Simulation summary

orthorhombic ordered PbZnS1.5Te0.5 (space group Amm2), using the Pb2Cd2S3Te cell parameters by r2SCAN → harmonic average of the effective mass of holes over crystal directions 0.788 m0